Computed values

Compound, Space group, Case, Functional, Remark, Average defect scattering rate of 2 THz phonons from the force-constant difference alone [ns⁻¹], Average defect scattering rate of 3 THz phonons from the force-constant difference alone [ns⁻¹], Average defect scattering rate of 4 THz phonons from the force-constant difference alone [ns⁻¹], Average defect scattering rate of 6 THz phonons from the force-constant difference alone [ns⁻¹], Average defect scattering rate of 8 THz phonons from the force-constant difference alone [ns⁻¹], Average defect scattering rate of 12 THz phonons from the force-constant difference alone [ns⁻¹]
3C-SiC, F4̄3m, "Ti at the C position (TiC), 1×10²⁰ cm⁻³ defects in the +2 charge state, Ti displaced on relaxation into an interstitial–vacancy-like pair, without phonon–carrier scattering", r²SCAN + T-matrix and Boltzmann transport, this method missed its lab check on dopants that give free carriers; the defect's scattering is probably a little low, 0.42, 2.6, 11, 180, 230, 200